Calculated properties

We ran r2SCAN+rVV10 on BaK4S3 (space group P6_3/mmc) and found that its theoretical VBM–CBM gap is 2.62 eV.